Computed values

## Bi3ScS3Te3 in Pm
PET-OMat-S+D3(BJ) (machine-learned potential) results
min. optical phonon freq. at Γ (imag. as negative): 40.54 cm-1

## MgNb2O5 in Cmcm
r2SCAN meta-GGA results
min. optical phonon freq. at Γ (imag. as negative): -45.63 cm-1

## BaZn4GeSi2 in P4/mmm
PET-OMat-S (machine-learned potential) results
remark: without LO-TO splitting
top zone-centre optical mode: 337 cm-1

## Cr3Si in Fm-3m
DFT (PBEsol) results
elastic constant C12: 199.6 GPa
elastic constant C44: 139.1 GPa
maximum site-projected spin moment: 0.647 μB
Hill-averaged Poisson ratio: 0.325
longitudinal wave velocity of the polycrystalline aggregate: 7.240 km/s
polycrystalline shear wave velocity: 3.689 km/s
observed: Cr3Si (Pm-3n): Poisson's ratio 0.286

## GaAl2B2N5 in R3m, -1.5% biaxial strain in the (0001) plane
r2SCANh results
calculated bandgap: 3.59 eV

## Cd5ZnSe4Te2 in P3m1
PET-OMat-S (machine-learned potential) results
formation energy per atom: -0.55 eV/atom

## Ba2IrZnO6 in Fm-3m
DFT (PBEsol) results
remark: not the ground state
density of states within about 0.2 eV of the Fermi energy: 0.382 states/eV per atom
near-EF spin polarization: 36.09 %
shear modulus (VRH average): 60.76 GPa
aggregate Young's modulus Y (VRH): 159.4 GPa
elastic constant C11: 197.2 GPa
elastic constant C12: 112.9 GPa

## CsScC2S6 in R-3
PET-OMat-S (machine-learned potential) results
bulk elastic modulus: 21 GPa

## CaSc2TiO6 in R3
vdW-DF-cx results
remark: doubtful: it includes the strain energy of another functional's geometry
formation energy per atom: -3.60 eV/atom

## YPd2In in Fm-3m
MS2 results
density of states within about 0.2 eV of the Fermi energy: 0.488 states/eV per atom
average band velocity magnitude at EF: 6.957 10⁵ m/s

## ScAgAlSn in Pmmm
vdW-DF2 results
remark: without LO-TO splitting
top zone-centre optical mode: 214 cm-1

## ZrAuInSn in Pmmm
DFT (PBEsol) results
atomic volume: 20.3 Å3/atom

## VMoSi2C4 in P3m1
HSE06 hybrid DFT results
calculated bandgap: 0.00 eV

## YNiAl in P-62m
HSE06 hybrid DFT results
remark: doubtful: it includes the strain energy of another functional's geometry
formation energy per atom: -0.64 eV/atom

## Cs2PdF6 in Fm-3m
DFT (PBEsol) results
min. optical phonon freq. at Γ (imag. as negative): 60.10 cm-1

## Ag2ZnGeTe4 in I-4
vdW-DF-cx results
formation energy per atom: 0.00 eV/atom

## Ba2CuSe3 in Immm
HSE06 hybrid DFT results
formation energy per atom: -1.54 eV/atom

## VRh in Cmmm
DFT-LDA results
remark: without LO-TO splitting
top zone-centre optical mode: 318 cm-1

## BaCoRhGe2 in I-4m2
DFT (PBEsol) results
atomic volume: 19.7 Å3/atom

## Co2AlGa2 in P-3m1
OFR2 results
calculated bandgap: 0.00 eV

## NbZr2TiN4 in Pmm2
GAM results
density of states within about 0.2 eV of the Fermi energy: 0.413 states/eV per atom

## Pb3Nb2O8 in R-3m
vdW-DF2 results
formation energy per atom: -2.32 eV/atom

## Cd3HgZn2Te6 in Cm, +1% (100) biaxial strain
HISS results
calculated bandgap: 1.67 eV

## Al5PSb4 in Imm2
PBEsol+D3(BJ) results
calculated bandgap: 0.70 eV

## AlB3As4 in R3m
HSE06 hybrid DFT results
calculated bandgap: 0.77 eV

## Ba2IrNiO6 in Fm-3m, +3% biaxial (001) strain at constant perpendicular cell length
r2SCAN meta-GGA results
remark: without LO-TO splitting
top zone-centre optical mode: 670 cm-1

## Mg2Ga3AlO8 in R3m, -0.75% (0001) biaxial strain
HSE06 hybrid DFT results
calculated lowest direct band-gap energy E_dir: 5.060 eV

## SrFeCoSi2 in I-4m2, +0.75% (001) biaxial strain
DFT (PBEsol) results
remark: without LO-TO splitting
top zone-centre optical mode: 413 cm-1

## HfTe4 in P4/mcc
r2SCAN meta-GGA results
formation energy per atom: -0.58 eV/atom

## KLaSn2O6 in Imm2
BEEF-vdW results
hole effective mass (harmonic mean over directions): 1.886 m₀

## Zr2Co2BiSb in P-4m2, (2+2) SL
PBEsol+U results
atomic volume: 18.3 Å3/atom

## ZnRh2Pt in I4/mmm
DFT (PBEsol) results
remark: without LO-TO splitting
top zone-centre optical mode: 235 cm-1